DFT results

With r2SCAN, we obtain for a vanadium-on-silicon substitution in hexagonal titanium silicon carbide (space group P6₃/mmc) (remark: not checked against measurements) a solution energy of V relative to bulk V and bulk Si of 1.41 eV.
Calculations on one Kr atom in Y₂Si₂O₇ in non-crystalline form (at one cell's lowest site, centred 2.43 Å from the nearest atom of the undisturbed glass, closest contact Kr to O 2.86 Å) with rev-vdW-DF2 on r2SCAN+rVV10 geometries (remark: not checked against measurements; a learned potential made the glass; bonds of the glass change) yield a dissolution energy (referenced to the free gas, negative if favorable) of 0.94 eV.
Calculations on Ir_Mo in cubic trimolybdenum silicide (space group Pm3̄n) with PBEsol on r2SCAN geometries (remark: not checked against measurements) yield a solution energy of Ir relative to bulk Ir and bulk Mo of 0.91 eV.
Calculations on an added Bi atom in a-La₂O₃ (charge -1, Fermi level at mid-gap, mean over cells' lowest sites) with r2SCAN+rVV10 on r2SCAN geometries (remark: not checked against measurements; a learned potential made the glass; the glass settled further in some cells) yield a solution energy referenced to bulk Bi of 0.49 eV and a solution energy relative to a free bismuth atom of -2.06 eV.
Calculations on Ti_Ir in orthorhombic iridium monosilicide (space group Pnma) (rich limits set by the pure elements or spontaneous vacancies, ignoring other compounds) with optB86b-vdW on r2SCAN geometries (remark: not checked against measurements) yield a dissolution energy of Ti from bulk Ti (Ir-rich) of -0.14 eV and a dissolution energy of Ti from bulk Ti (Si-rich) of -1.43 eV.
Calculations on interstitial I in IrO2 (space group P42/mnm) (most stable site, I next to 3 O and 1 Ir, host Ir displaced off the lattice sites, I taken from HI with release of H2) with PBEsol on rescaled r2SCAN geometries (remark: not checked against measurements; the small cell strains the interstitial, raising its energy) yield a solution energy without ZPE correction of 8.32 eV and a solution energy E_sol with r²SCAN ZPE of 8.35 eV.
Calculations on interstitial Re in MoSi2 (space group I4/mmm) with r2SCAN (remark: not checked against measurements; may not be converged with the cell's size; it pushes an atom of Mo off its site) yield a solution energy of Re relative to bulk Re of 7.54 eV.
Calculations on H at a vacancy trap on the N sublattice of tetragonal Nb₄N₃ (space group I4/mmm) (the lowest of the inequivalent N sites, H next to 6 Nb, including the vacancy's formation, H taken from H2 gas, removed N referred to the pure element) with r2SCAN (remark: not checked against measurements; a site further from the vacancy may bind it more) yield a solution energy without ZPE correction of 1.96 eV and an E_sol (with ZPE) of 2.00 eV.
With RPBE on r2SCAN geometries, we obtain for Ir_B in hexagonal titanium diboride (space group P6/mmm) (remark: not checked against measurements; may not be converged with the cell's size) a solution energy of Ir relative to bulk Ir and bulk B of 6.07 eV.
With r2SCAN, we obtain for an added Zr atom in a-TaC (relaxed from the largest voids, mean over sites) (remark: not checked against measurements; a learned potential made the glass; an estimate, as the glass settled further at some sites; the glass settled further at some sites) a solution energy referenced to bulk Zr of -1.86 eV.
Calculations on In on Zr's site in ZrSi2 (space group Cmcm) (rich limits set by the pure elements or spontaneous vacancies, ignoring other compounds) with PBEsol on r2SCAN geometries (remark: not checked against measurements) yield a dissolution energy of In from bulk In (Zr-rich) of 5.19 eV and a dissolution energy of In from bulk In (Si-rich) of 2.91 eV.
With RPBE on r2SCAN geometries, we obtain for Sn_Al in cubic rhodium aluminide (space group Pm3̄m) (rich limits set by the pure elements or spontaneous vacancies, ignoring other compounds) (remark: not checked against measurements) a dissolution energy of Sn from bulk Sn (Rh-rich) of 0.35 eV and a dissolution energy of Sn from bulk Sn (Al-rich) of 1.94 eV.
Calculations on Cᵢ in cubic titanium nitride (space group Fm3̄m) (most stable site, C takes a site of N and pushes that atom out, C next to 1 N, host N displaced off the lattice sites, C taken from CH4 with release of H2) with r2SCAN (remark: not checked against measurements) yield a solution energy without ZPE correction of 6.96 eV and an E_sol (with ZPE) of 6.42 eV.
Calculations on one additional Ni atom in an amorphous SiOₓ network with x = 1.75 (charge +3, Fermi level at mid-gap, mean over cells' lowest sites) with HSE06 on r2SCAN geometries (remark: not checked against measurements; the glass is a bond-switching model; charge or spin leaves the guest in some cells; an electronic state is unsure) yield a solution energy relative to a free nickel atom of 4.25 eV.
With PBEsol on r2SCAN geometries, we obtain for Ir_C in cubic zirconium carbide (space group Fm3̄m) (remark: not checked against measurements) a defect formation energy of dissolved Ir, carbon chemical potential from diamond, Ir from its bulk of 5.12 eV.
With PBEsol on r2SCAN geometries, we obtain for amorphous MoN with one added V atom (relaxed from the largest voids, mean over sites) (remark: not checked against measurements; a learned potential made the glass) a solution energy referenced to bulk V of -1.34 eV.
Calculations on an added Ge atom in a-La₂O₃ (charge +4, Fermi level at mid-gap, mean over cells' lowest sites) with DD-PBE0 on r2SCAN geometries (remark: not checked against measurements; a learned potential made the glass; the glass settled further in some cells; this method may prefer other sites) yield a solution energy relative to a free germanium atom of -4.80 eV.
Calculations on Fe on Ti's site in Ti2N (space group P42/mnm) (rich limits set by the pure elements or spontaneous vacancies, ignoring other compounds) with RPBE on r2SCAN geometries (remark: not checked against measurements) yield a dissolution energy of Fe from bulk Fe (Ti-rich) of 2.09 eV and a dissolution energy of Fe from bulk Fe (N-rich) of 0.31 eV.
With DD-PBE0 on r2SCAN geometries, we obtain for an extra Ru atom in amorphous As2Se3 (charge -1, Fermi level at mid-gap, mean over cells' lowest sites) (remark: not checked against measurements; a learned potential made the glass; the guest binds to a flaw of the glass in some cells) a solution energy relative to a free ruthenium atom of -6.19 eV.
With r2SCAN+rVV10 on r2SCAN geometries, we obtain for an added In atom in a-Y₂O₃ (charge +1, Fermi level at mid-gap, mean over cells' lowest sites) (remark: not checked against measurements; a learned potential made the glass; the glass settled further in some cells) a solution energy referenced to bulk In of 0.11 eV and a solution energy relative to a free indium atom of -2.54 eV.
With PBEsol on r2SCAN geometries, we obtain for an interstitial W atom in organosilicate glass (SiCOH) with one methyl per three Si atoms (charge 0, mean over cells' lowest sites) (remark: not checked against measurements; the glass is a bond-switching model) a solution energy referenced to bulk W of 5.79 eV and a solution energy relative to a free tungsten atom of -3.36 eV.
Calculations on Hf on Ni's site in Ni2Si (space group Pnma) (the lowest of the inequivalent sites, rich limits set by the pure elements or spontaneous vacancies, ignoring other compounds) with RPBE on r2SCAN geometries (remark: not checked against measurements) yield a dissolution energy of Hf from bulk Hf (Ni-rich) of 0.71 eV and a dissolution energy of Hf from bulk Hf (Si-rich) of -0.06 eV.
Calculations on Ta_Al in cubic AlMo₃ (space group Pm3̄n) (rich limits set by the pure elements or spontaneous vacancies, ignoring other compounds) with RPBE on r2SCAN geometries (remark: not checked against measurements) yield a dissolution energy of Ta from bulk Ta (Mo-rich) of 0.37 eV and a dissolution energy of Ta from bulk Ta (Al-rich) of 1.29 eV.
Calculations on Cd on C's site in NbC (space group Fm-3m) with PBEsol on r2SCAN geometries (remark: not checked against measurements; the ideal crystal is unstable in this method) yield a defect formation energy of dissolved Cd, carbon chemical potential from diamond, Cd from its bulk of 5.88 eV.